{"compound": "CdZnSSe", "space_group": "Pmm2", "system": "neutral S vacancy (site 1 of 3), 24-atom cell", "method": "r²SCAN", "mean radial displacement of the defect's first coordination shell (positive outward) [Å]": -0.236, "largest host-atom relaxation distance [Å]": 0.644}
{"compound": "ZrAgAl", "space_group": "I4mm, tetragonal", "method": "r²SCAN", "unit-cell parameter a [Å]": 3.061, "unit-cell parameter c [Å]": 11.65, "density [g cm⁻³]": 6.878, "nearest-neighbor distance averaged over all atoms [Å]": 2.792, "shortest nearest-neighbor distance [Å]": 2.732}